Computed values

compound, symmetry, functional, result, experiment
CrSe (chromium(II) selenide), "P4/nmm, #129", r²SCAN, maximum local moment m_max 3.41 μ_B; magnetic polarization J 0.00 T; absolute DOS spin polarization at EF 0.0 %; energy change from FM to the most stable non-FM ordering -108 meV per magnetic atom, "CrSe (phase not stated): ordered moment = 2.9 μB (for Cr, in the basal plane, only the component perpendicular to c; non-collinear umbrella structure, total moment is larger, neutron diffraction)"
titanium tantalum boride TiTa2B6, "P6/mmm, #191", r²SCAN, mass density 9.83 g/cc; decomposition energy (negative if stable) 29 meV per atom; cohesive energy 7.26 eV atom⁻¹; Fermi-level density of states 0.24 per eV per atom, -
intermetallic CrAl8, "P63/mcm, #193", r²SCAN, ΔEf -0.04 eV atom⁻¹, -
BaMgMnBi2, I-4m2, r²SCAN, r2SCAN saturation magnetization μ_0M_s 0.00 T, -
intermetallic LuRh3Pb2, "P-3m1, #164", r²SCAN, ΔEf -0.40 eV atom⁻¹, -
huntite-type yttrium iron borate, "R32, #155", r²SCAN, magnetic moment per atom 0.00 μB/atom, -
rubidium gadolinium oxide Rb3Gd2O5, "P2/m, #10", r²SCAN, atomic volume 22.1 Å^3/atom, -
actinium aluminum germanide AcAlGe, "P-6m2, #187", r²SCAN, atomic volume 25.8 Å^3/atom, -
tantalum nickel boride TaNiB, "Pnma, #62", "PBEsol, quasi-harmonic to first order", "average linear thermal expansion coefficient at 300 K (PBEsol) 6.3 ppm/°C; PBEsol mean coefficient of linear thermal expansion (CLTE) between 300 and 1000 K 7.3 ppm/°C; Grüneisen γ (PBEsol, 300 K) 1.71", -
HgGa2Te4, I-42m, HSE, calculated electronic band gap 0.00 eV, -
Ca2Ni3O6, C2/m, r2SCAN+U, atomic volume 11.1 Å^3/atom, -
Ti3V3BP2, P-62m, r²SCAN, mass density 5.28 g/cc; decomposition energy (negative if stable) 55 meV per atom; cohesive energy 5.52 eV atom⁻¹; Fermi-level density of states 0.58 per eV per atom, -